* ordered Sn0.25Ge0.75O2 in Immm, Ge interstitial (Ge_i), under the most favorable growth conditions for the defect: r2SCAN with HSE06 band edges (remark: further charges may be stable) defect formation energy at the valence band maximum (q = +4) -6.62 eV, defect formation energy at the valence band maximum (q = +3) -3.83 eV, defect formation energy at the valence band maximum (q = +2) -2.09 eV